First-principles data

Within DFT-HSE06, Ag2CdGeTe4 in I-4 is found to have a mean electron effective mass of 0.09 electron masses.